DFT-r2SCAN predicts that a neutral Au-site vacancy (site 3 of 3) in Ba-Au compound Ba3Au4 (R-3) (supercell of 28 atoms) has a mean outward shift of the defect site's first shell of neighbours of 0.039 Å and a largest shift of a host atom of 0.438 Å.

DFT-r2SCAN gives a neutral Zn-on-Cd antisite in MgCdZnO3 (P63mc) (48-atom cell) a mean outward shift of the defect site's first shell of neighbours of -0.179 Å and a largest shift of a host atom of 0.214 Å.

DFT-PBEsol predicts that a neutral Sc vacancy in ScFe4Si2 (P42/mnm) (28-atom cell) has a mean outward shift of the defect site's first shell of neighbours of -0.040 Å and a largest shift of a host atom of 0.285 Å.

DFT-r2SCAN gives a neutral In-site vacancy (site 3 of 4) in In2AlPAs2 (P3m1) (supercell of 48 atoms) a mean outward shift of the defect site's first shell of neighbours of -0.317 Å and a largest shift of a host atom of 0.358 Å.

DFT-r2SCAN gives a neutral Rh-on-Zn antisite (next to 12 Zn) in RhZn7 (Fm-3m) (32-atom cell) a mean outward shift of the defect site's first shell of neighbours of -0.029 Å and a largest shift of a host atom of 0.029 Å.

DFT-PBEsol gives neutral Te on the Cd site (site 4 of 4) in cadmium zinc telluride CdZnTe2 (R3m) (supercell of 48 atoms) a mean outward shift of the defect site's first shell of neighbours of 0.158 Å and a largest shift of a host atom of 0.515 Å.

r²SCAN+D3(BJ) predicts that a neutral Te vacancy (site 4 of 4) in Hf2NbSe2Te4 (P3m1) (36-atom cell) has a mean outward shift of the defect site's first shell of neighbours of -0.047 Å and a largest shift of a host atom of 0.080 Å.

r²SCAN+D3(BJ) gives a neutral S-on-Se antisite (site 3 of 3) in Pt5S4Se3Te3 (P1) (30-atom cell) a mean outward shift of the defect site's first shell of neighbours of -0.018 Å and a largest shift of a host atom of 0.047 Å.

DFT-r2SCAN predicts that a neutral Mg-site vacancy (site 2 of 2) in magnesium zinc oxide Mg3Zn4O7 (C2) (supercell of 28 atoms) has a mean outward shift of the defect site's first shell of neighbours of 0.217 Å and a largest shift of a host atom of 0.232 Å.

DFT-r2SCAN gives a neutral Pd vacancy (site 2 of 3) in Pd5Ag (P4/mmm) (54-atom cell) a mean outward shift of the defect site's first shell of neighbours of -0.037 Å and a largest shift of a host atom of 0.061 Å.

rVV10 gives a neutral S-on-Te antisite (next to 3 W) in WVS3Te (P3m1) (36-atom cell) a mean outward shift of the defect site's first shell of neighbours of -0.064 Å and a largest shift of a host atom of 0.064 Å.

DFT-r2SCAN gives a neutral Te-site vacancy (site 3 of 6) in scandium(III) telluride (P-1) (supercell of 40 atoms) a mean outward shift of the defect site's first shell of neighbours of 0.312 Å and a largest shift of a host atom of 0.338 Å.

DFT-r2SCAN predicts that a neutral Ir-site vacancy (site 4 of 5) in Ru-Ir compound RuIr (Cm) (supercell of 30 atoms) has a mean outward shift of the defect site's first shell of neighbours of -0.033 Å and a largest shift of a host atom of 0.073 Å.

DFT-PBEsol predicts that a neutral Ni vacancy in Ta2FeIr2NiZn2 (P-4m2) (32-atom cell) has a mean outward shift of the defect site's first shell of neighbours of -0.009 Å and a largest shift of a host atom of 0.070 Å.

DFT-HSE06 gives a neutral Sn-on-Ge antisite in SnGe2N4 (I-42d) (28-atom cell) a mean outward shift of the defect site's first shell of neighbours of 0.165 Å and a largest shift of a host atom of 0.203 Å.

DFT-r2SCAN predicts that a neutral Ge-site vacancy (5-fold site) in barium silver tin germanide Ba2Ag4SnGe3 (P-4m2) (supercell of 30 atoms) has a mean outward shift of the defect site's first shell of neighbours of 0.296 Å and a largest shift of a host atom of 0.327 Å.

DFT-r2SCAN gives a neutral Co-site vacancy in Co-Pt compound CoPt4 (I4/mmm) (supercell of 25 atoms) a mean outward shift of the defect site's first shell of neighbours of -0.014 Å and a largest shift of a host atom of 0.087 Å.

DFT-r2SCAN gives a neutral Pd-on-Au antisite in Ba2Pd6AuB (R-3m) (40-atom cell) a mean outward shift of the defect site's first shell of neighbours of -0.009 Å and a largest shift of a host atom of 0.025 Å.

DFT-r2SCAN predicts that a neutral Y-site vacancy (next to 3 S and 3 Se) in Y8PtSe3S4 (R-3m) (supercell of 64 atoms) has a mean outward shift of the defect site's first shell of neighbours of 0.005 Å and a largest shift of a host atom of 0.077 Å.

DFT-r2SCAN gives neutral Bi on the In site in indium bismuth telluride In2BiTe (R-3m) (supercell of 28 atoms) a mean outward shift of the defect site's first shell of neighbours of 0.086 Å and a largest shift of a host atom of 0.132 Å.

DFT-r2SCAN gives a neutral Sb vacancy in Ga4P3Sb (I-42m) (32-atom cell) a mean outward shift of the defect site's first shell of neighbours of -0.184 Å and a largest shift of a host atom of 0.194 Å.

DFT-HSE06 gives a neutral Rb-site vacancy in RbGeBr2I (P2_1/m) (supercell of 30 atoms) a mean outward shift of the defect site's first shell of neighbours of 0.014 Å and a largest shift of a host atom of 0.822 Å.

DFT-r2SCAN gives a neutral As-site vacancy (site 1 of 3) in indium gallium arsenide In4GaAs5 (I-4m2) (supercell of 30 atoms) a mean outward shift of the defect site's first shell of neighbours of -0.300 Å and a largest shift of a host atom of 0.306 Å.

DFT-r2SCAN gives a neutral Hf vacancy in HfRuRhIn (F-43m) (32-atom cell) a mean outward shift of the defect site's first shell of neighbours of 0.007 Å and a largest shift of a host atom of 0.062 Å.

DFT-r2SCAN predicts that a neutral Pt-site vacancy (next to 2 Al and 10 Pt) in Pt-Al compound Pt5Al (P-62m) (supercell of 36 atoms) has a mean outward shift of the defect site's first shell of neighbours of -0.058 Å and a largest shift of a host atom of 0.073 Å.

DFT-r2SCAN predicts that a neutral W-site vacancy in V-W-Mo compound V3WMo4 (P4/mmm) (supercell of 32 atoms) has a mean outward shift of the defect site's first shell of neighbours of -0.077 Å and a largest shift of a host atom of 0.077 Å.

DFT-r2SCAN predicts that a neutral Ta vacancy in AlZrTaO6 (P42nm) (36-atom cell) has a mean outward shift of the defect site's first shell of neighbours of 0.197 Å and a largest shift of a host atom of 0.794 Å.

DFT-r2SCAN predicts that a neutral Sn-site vacancy in barium strontium tin oxide Ba4SrSn3O12 (Im-3m) (supercell of 40 atoms) has a mean outward shift of the defect site's first shell of neighbours of 0.124 Å and a largest shift of a host atom of 0.160 Å.

DFT-r2SCAN predicts that a neutral Al-site vacancy (next to 12 Ti) in Ti-Al compound Ti8Al3 (C2/m) (supercell of 33 atoms) has a mean outward shift of the defect site's first shell of neighbours of 0.037 Å and a largest shift of a host atom of 0.053 Å.

DFT-r2SCAN predicts that neutral Ni on the Au site in Ni-Au-Cu-Sn compound Ni3Au2CuSn6 (P-31m) (supercell of 36 atoms) has a mean outward shift of the defect site's first shell of neighbours of -0.122 Å and a largest shift of a host atom of 0.154 Å.

DFT-r2SCAN predicts that a neutral Mo-site vacancy (site 1 of 2) in tantalum niobium molybdenum phosphide Ta3Nb2Mo2P7 (P3m1) (supercell of 42 atoms) has a mean outward shift of the defect site's first shell of neighbours of -0.050 Å and a largest shift of a host atom of 0.056 Å.

DFT-r2SCAN gives a neutral In-site vacancy (site 1 of 5) in In5GaAs3Sb3 (P3m1) (supercell of 36 atoms) a mean outward shift of the defect site's first shell of neighbours of -0.470 Å and a largest shift of a host atom of 0.475 Å.